Simulation summary

Q: What does DFT (PBEsol) give for Hf<sub>4</sub>IrAu (No. 123) (+3% [001] uniaxial strain, lateral dimensions fixed)?
A: The lowest zone-center optical phonon frequency (negative if imaginary) is 60.76 cm⁻¹.

Task: estimate the r2SCAN meta-GGA result for epsilon-bismuth trioxide (No. 56) ((100)-plane biaxial strain: +3%) (remark: without LO-TO splitting).
Answer: highest-frequency Γ mode without LO–TO splitting 605 cm⁻¹

Task: estimate the DFT-LDA result for Cu<sub>2</sub>Al<sub>3</sub> (No. 164) (remark: without LO-TO splitting).
Answer: highest-frequency Γ mode without LO–TO splitting 359 cm⁻¹

Task: estimate the HSE06 hybrid DFT result for Rb<sub>2</sub>GeClBr<sub>3</sub> (No. 71).
Answer: formation energy from the elements -1.44 eV per atom

Q: What does PET-OMat-S (machine-learned potential) give for ordered Mg<sub>0.25</sub>Zn<sub>0.75</sub>S<sub>0.5</sub>Te<sub>0.5</sub> (No. 160)?
A: The elastic constant C<sub>44</sub> is 13.47 GPa, the ν<sub>VRH</sub> is 0.319, the speed of sound (longitudinal, polycrystalline) is 4.088 km s⁻¹, the transverse sound velocity v<sub>t</sub> of the polycrystalline aggregate is 2.109 km s⁻¹ and the elastic Debye temperature θ<sub>D</sub> is 238.1 K.

Q: What does mBEEF give for MgLuPt<sub>2</sub>Al<sub>2</sub> (No. 164) (constrained to the MgLaPt<sub>2</sub>Al<sub>2</sub> lattice)?
A: The electronic DOS in a window of about ±0.2 eV centered on the Fermi energy is 0.480 states/eV per atom.

Task: estimate the MACE-MPA-0 (machine-learned potential) result for YNiGa2Al4 (P4/mmm).
Answer: lowest zone-center optical phonon frequency (negative if imaginary) 18.18 cm⁻¹

Q: What does r2SCAN meta-GGA give for In<sub>6</sub>PSb<sub>5</sub> (No. 21) (under 0.5 GPa)?
A: The lattice constant a is 6.424 Å, the b lattice parameter is 19.24 Å, the c lattice constant is 6.426 Å, the ρ<sub>calc</sub> is 5.555 g/cm^3, the average nearest-neighbour interatomic distance is 2.725 Å and the shortest In–neighbor distance in the first coordination shell is 2.604 Å.